Calculated properties

Fr3AgF6 (C2/m)
functional: r²SCAN
⟨V_Bader⟩(Fr): 40.0 Å3
⟨V_Bader⟩(Ag): 12.5 Å3
⟨V_Bader⟩(F): 16.9 Å3

rhombohedral iron(III) fluoride
functional: r2SCAN+U
ΔE to next CB (same spin): 0.00 eV
effective mass (holes): 2.8 m_e
hole DOS effective mass: 7.0 m_e
N_V (300 K): 4.7e+20 cm^-3
energy separation to the next valence band of the same spin: 0.06 eV

Ni14RhPt (No. 38)
functional: r²SCAN
calculated E_g^SOC: 0.00 eV

PdTiSe4 (No. 10)
functional: HSE
calculated E_gap: 0.00 eV

MgInGaS4 (No. 82)
functional: r²SCAN
11 component of the elastic stiffness tensor in Voigt notation: 53.3 GPa
12 component of the elastic stiffness tensor in Voigt notation: 31.9 GPa
13 component of the elastic stiffness tensor in Voigt notation: 30.0 GPa
33 component of the elastic stiffness tensor in Voigt notation: 56.8 GPa
44 component of the elastic stiffness tensor in Voigt notation: 29.6 GPa
66 component of the elastic stiffness tensor in Voigt notation: 31.9 GPa

LaAg3In2 (C2/m)
functional: r²SCAN
width of the hyperbolic region: 0.00 eV
mean imaginary dielectric constant ε₂ due to interband transitions at wavelengths of 800 to 2500 nm: 45

Na2CdPd2O6 (No. 12)
functional: r2SCAN with spin–orbit coupling
E_g (r2SCAN+SOC): 1.44 eV

Fe5Co4Ge (C2/m)
functional: r²SCAN
G: 109 GPa
Young's modulus of elasticity: 274 GPa
ν: 0.25
D_calc: 8.45 g/cm3
bulk modulus under hydrostatic loading: 185 GPa
elastic anisotropy index Aᵁ: 0.62

Ni5Ir4Ga4 (No. 87)
functional: r²SCAN
μ_0M: 0.15 T
P(E_F): -38 %

AuAs2Te (No. 10)
functional: r²SCAN
electronic density of states N(E_F) with SO coupling: 0.40 per eV per atom

LiSr2US5 (Cmc21)
functional: r²SCAN
minimum Li–S interatomic distance: 2.34 angstrom
minimum U–S interatomic distance: 2.50 angstrom
minimum Sr–S interatomic distance: 2.89 angstrom

Cs3Tl3CdCl8 (R-3m)
functional: r2SCAN+rVV10
mean net atomic charge of Cs from Bader analysis: 0.86 e
mean net atomic charge of Tl from Bader analysis: 0.74 e
mean net atomic charge of Cd from Bader analysis: 1.23 e
mean net atomic charge of Cl from Bader analysis: -0.75 e